First-principles data

Within PBEsol, ordered Hf$_{0.5}$Zr$_{0.5}$O$_2$ [P2$_1$2$_1$2$_1$] is found to have an average distance between Zr and its 7 nearest neighbours of 2.149 angstrom.
Within PBEsol, HfZrTi2O8 [P1] is found to have an average distance between Zr and its 7 nearest neighbours of 2.131 angstrom.